## HfO2(001) (monoclinic, clean surface), surface Hf atom (bonded to 5 O, and to N of the adsorbate; 0.8 Å below the adsorbate-free surface's top heavy atom) beside intact adsorbed N2H4, coverage 0.95 per nm²
PBEsol ΔSCF on r2SCAN+rVV10 geometries results
remark: its lab check passed, but had no case like this; the surface is metastable, as it has a lower form; its calibration, in a metal, may not carry over; less sure for a transition metal in a compound
E_B(Hf 4f7/2) (adsorbate-free surface E_vac = 0, calibrated to one experimental line): 21.91 eV